Calculated properties

beta-indium(II) selenide, freestanding sheet, 1 layer thick | PBE+D3(BJ) | cleaving energy: 0.30 J/m²
orthorhombic C (carbon) (Fmmm), freestanding sheet, 3L | DFT (LDA) (remark: doubtful) | cleaving energy: 0.17 J/m²
tetragonal FeSe (ferrous selenide) (P4/nmm), freestanding sheet, 3L | rev-vdW-DF2 (remark: doubtful) | cleaving energy: 0.39 J/m²
alpha-germanium(II) sulfide, freestanding sheet, 3L | rev-vdW-DF2 | cleaving energy: 0.54 J/m²